First-principles data

Compound	Space group	Case	Theory	Result
Fe2GeSi	P4/mmm	interstitial B	r²SCAN	single-atom boron binding energy in the host -2.36 eV; change in cell volume induced by one extra boron atom 14.7 Å^3; net cell magnetic moment change ΔM for one added B atom 4.41 μ_B
Cs₃Fe₂F₉	P6₃/mmc, no. 194	(202̄1)-oriented surface	r2SCAN+U	specific surface energy 0.2 J/m2